At the MACE-MPA-0 (machine-learned potential) level, ordered Sn0.25Ge1.75Te (Cm) (remark: doubtful: it includes the strain energy of another functional's geometry) shows an energy of mixing from Sn2Te and Ge2Te in the Cmcm structure of 21.59 meV/atom.